Computed values

Crystal, Symmetry, Theory, Computed smallest same-k valence-to-conduction gap with SOC [eV]
Sc4OsCl4, C2/c, r2SCAN, 0.77
CsRb2NbTe4, I-42m, r2SCAN+rVV10, 1.20
Rb2W2O3(O2)4·3H2O, P-1, r2SCAN, 3.49
ZnSnF4, C2/c, r2SCAN, 3.65
silver lanthanum double tungstate (LaAgW2O8), C2/m, r2SCAN, 3.34
LiTl3Zr2S6, C2/m, r2SCAN, 1.47
Rb3TlAc2O6, C2/m, r2SCAN, 1.72
Ac2ONBr, I-4m2, r2SCAN+rVV10, 2.09
Cs3Sn2(SO4)2Cl3, C2/m, r2SCAN, 3.73
Cs3Pb2F7, I4/mmm, r2SCAN, 2.64
RbTlMoS4, Cmcm, r2SCAN+rVV10, 0.98
RbMgBi, P4/nmm, r2SCAN+rVV10, 0.38
TlBaYBr6, P-31c, r2SCAN+rVV10, 3.79
YPTe, Pnma, r2SCAN, 0.59
Sr6Bi2AsN, P21/c, r2SCAN+rVV10, 0.70
Ca5Bi3H, P63/mcm, r2SCAN+rVV10, 0.09
LiBa3TaO6, R-3c, r2SCAN, 3.85
Pb2CuPaS5, Cmc21, r2SCAN, 0.87
RbK2Bi, Fm-3m, r2SCAN+rVV10, 0.42
ThTl4Po4, C2/m, r2SCAN+rVV10, 0.55
Ca2ScPaN4, P2/m, r2SCAN, 1.34
Li2TlAlO4, I-42m, r2SCAN, 2.03
KTaS5, P21/c, r2SCAN, 1.86
Cs2TlI5, I4mm, r2SCAN+rVV10, 0.72
RbBiGe2Cl8, P-1, r2SCAN+rVV10, 2.37
(NH4)4(HTeOF3)(HTeSO5F3)(SO4), P1, r2SCAN+rVV10, 4.96
Cs4RbCuSb2, R-3m, r2SCAN+rVV10, 1.40
Ac3Ta2N5S2, I4/mmm, r2SCAN, 0.70
K2BiGaI6, R3, r2SCAN+rVV10, 0.36
In3HfF9, Cc, r2SCAN, 2.63
Rb2Tl2PbCl6, C2/m, r2SCAN+rVV10, 3.24
BaTeS2O8, C2/m, r2SCAN, 2.69